Calculated properties

Q: What does r2SCAN give for the Au-Cd-Ga compound AuCd₂Ga [R3m] (same cell size and shape as AuIn₂Ga)?
A: The resistivity–mean free path product in the basal plane is 11.43 10⁻¹⁶ Ω m² and the ρλ product along [001] is 10.57 10⁻¹⁶ Ω m².

Task: estimate the PBEsol result for silver lanthanum indium silicide (Ag₂LaInSi) [I4mm].
Answer: resistivity–mean free path product in the basal plane 19.05 10⁻¹⁶ Ω m², ρλ product along [001] 12.01 10⁻¹⁶ Ω m², Poisson's ratio νH in the Hill approximation 0.309, longitudinal sound velocity vl (polycrystalline) 4.231 km s⁻¹, polycrystalline shear wave velocity 2.222 km s⁻¹ and elastic Debye temperature θD 266.6 K

Task: estimate the r2SCAN+D3(BJ)-ATM result for tantalum titanium carbide (TaTiC₂) [P4/mmm].
Answer: resistivity–mean free path product in the basal plane 9.488 10⁻¹⁶ Ω m² and ρλ product along [001] 9.440 10⁻¹⁶ Ω m²

Task: estimate the MS0 result for Au [Fm-3m] (+1.5% uniaxial strain along [111]).
Answer: resistivity–mean free path product in the basal plane 8.196 10⁻¹⁶ Ω m², ρλ product along [001] 8.438 10⁻¹⁶ Ω m² and σ (uniaxial, tension positive) 1.243 GPa

Q: What does PBEsol give for Y₃PS₂ [P3̄m1]?
A: The resistivity–mean free path product in the basal plane is 12.92 10⁻¹⁶ Ω m², the ρλ product along [001] is 14.47 10⁻¹⁶ Ω m², the Poisson's ratio νH in the Hill approximation is 0.253, the longitudinal sound velocity vl (polycrystalline) is 6.065 km s⁻¹, the polycrystalline shear wave velocity is 3.489 km s⁻¹ and the elastic Debye temperature θD is 418.6 K.

Q: What does PBEsol give for the Zr-Ti-Ru compound ZrTi₂Ru₃ [P4/mmm]?
A: The resistivity–mean free path product in the basal plane is 15.12 10⁻¹⁶ Ω m², the ρλ product along [001] is 17.11 10⁻¹⁶ Ω m², the Poisson's ratio νH in the Hill approximation is 0.305, the longitudinal sound velocity vl (polycrystalline) is 6.233 km s⁻¹, the polycrystalline shear wave velocity is 3.299 km s⁻¹ and the elastic Debye temperature θD is 444.6 K.

Task: estimate the PBEsol result for Ga2C [P-3m1] (on the lattice of Al2C).
Answer: resistivity–mean free path product in the basal plane 11.61 10⁻¹⁶ Ω m² and ρλ product along [001] 12.73 10⁻¹⁶ Ω m²

Task: estimate the r2SCAN result for zirconium titanium nitride (ZrTiN₂) [P6̄m2].
Answer: resistivity–mean free path product in the basal plane 24.29 10⁻¹⁶ Ω m² and ρλ product along [001] 8.107 10⁻¹⁶ Ω m²

Q: What does r2SCAN give for lanthanum lutetium sulfide (LaLuS₂) [P4/mmm]?
A: The resistivity–mean free path product in the basal plane is 10.52 10⁻¹⁶ Ω m² and the ρλ product along [001] is 10.06 10⁻¹⁶ Ω m².

Q: What does r2SCAN give for cubic zirconium mononitride ((111) in-plane biaxial strain of +1.5%)?
A: The resistivity–mean free path product in the basal plane is 6.825 10⁻¹⁶ Ω m², the ρλ product along [001] is 6.880 10⁻¹⁶ Ω m², the E_strain is 7.197 meV per atom and the average in-plane stress (σxx + σyy)/2 (tensile > 0) is 6.375 GPa.

Q: What does r2SCAN+SOC give for Ta [Im-3m] (-0.5% biaxial strain in the (111) plane)?
A: The resistivity–mean free path product in the basal plane is 4.360 10⁻¹⁶ Ω m², the ρλ product along [001] is 4.324 10⁻¹⁶ Ω m², the E_strain is 0.922 meV per atom and the average in-plane stress (σxx + σyy)/2 (tensile > 0) is -1.527 GPa.

Q: What does SOGGA give for gallium indium arsenide (GaInAs₂) [R3̄m]?
A: The resistivity–mean free path product in the basal plane is 7.884 10⁻¹⁶ Ω m² and the ρλ product along [001] is 7.980 10⁻¹⁶ Ω m².

Task: estimate the optB88-vdW result for hexagonal close-packed zinc (starting from the Cmcm structure).
Answer: resistivity–mean free path product in the basal plane 9.933 10⁻¹⁶ Ω m² and ρλ product along [001] 7.849 10⁻¹⁶ Ω m²

Q: What does r2SCAN give for the Ti-Cu-Rh-Ga compound TiCuRhGa [I4̄m2] (same cell size and shape as TiIrRhGa)?
A: The resistivity–mean free path product in the basal plane is 12.99 10⁻¹⁶ Ω m² and the ρλ product along [001] is 19.19 10⁻¹⁶ Ω m².

Task: estimate the r2SCAN result for the Mg-Hf-Sn compound MgHf₂Sn [P4/mmm].
Answer: resistivity–mean free path product in the basal plane 10.08 10⁻¹⁶ Ω m² and ρλ product along [001] 13.98 10⁻¹⁶ Ω m²

Task: estimate the PBEsol result for the Ca-Cu compound Ca₂Cu [I4/mmm].
Answer: resistivity–mean free path product in the basal plane 12.62 10⁻¹⁶ Ω m², ρλ product along [001] 13.13 10⁻¹⁶ Ω m², Poisson's ratio νH in the Hill approximation 0.272, longitudinal sound velocity vl (polycrystalline) 4.095 km s⁻¹, polycrystalline shear wave velocity 2.292 km s⁻¹ and elastic Debye temperature θD 252.5 K

Task: estimate the PBEsol result for Au₂SiSb [R3m] (same cell size and shape as Au₂GaSb).
Answer: resistivity–mean free path product in the basal plane 9.153 10⁻¹⁶ Ω m² and ρλ product along [001] 9.582 10⁻¹⁶ Ω m²

Q: What does PBEsol give for Hf2N [P-3m1]?
A: The resistivity–mean free path product in the basal plane is 11.11 10⁻¹⁶ Ω m² and the ρλ product along [001] is 8.932 10⁻¹⁶ Ω m².

Task: estimate the PBEsol result for Si3C [R3m] (at 10 GPa).
Answer: resistivity–mean free path product in the basal plane 10.44 10⁻¹⁶ Ω m² and ρλ product along [001] 12.30 10⁻¹⁶ Ω m²

Q: What does PBEsol give for the Ca-Mg-Sn compound CaMgSn [P6₃mc]?
A: The resistivity–mean free path product in the basal plane is 58.99 10⁻¹⁶ Ω m², the ρλ product along [001] is 85.31 10⁻¹⁶ Ω m², the Poisson's ratio νH in the Hill approximation is 0.195, the longitudinal sound velocity vl (polycrystalline) is 4.614 km s⁻¹, the polycrystalline shear wave velocity is 2.841 km s⁻¹ and the elastic Debye temperature θD is 315.4 K.

Task: estimate the LDA result for vanadium aluminum carbide [R3m].
Answer: resistivity–mean free path product in the basal plane 8.832 10⁻¹⁶ Ω m² and ρλ product along [001] 33.84 10⁻¹⁶ Ω m²

Task: estimate the r2SCAN result for the Nb-Ta-Rh compound Nb₂TaRh [P4/mmm].
Answer: resistivity–mean free path product in the basal plane 7.870 10⁻¹⁶ Ω m² and ρλ product along [001] 11.08 10⁻¹⁶ Ω m²

Q: What does PBEsol give for zirconium aluminum silicide (ZrAl₂Si) [I4̄m2]?
A: The resistivity–mean free path product in the basal plane is 27.86 10⁻¹⁶ Ω m² and the ρλ product along [001] is 41.93 10⁻¹⁶ Ω m².

Q: What does r2SCAN+rVV10 give for the Ti-W compound TiW₂ [I4/mmm]?
A: The resistivity–mean free path product in the basal plane is 5.622 10⁻¹⁶ Ω m², the ρλ product along [001] is 12.28 10⁻¹⁶ Ω m² and the total energy with respect to the P3̄m1 structure is 30.62 meV per atom.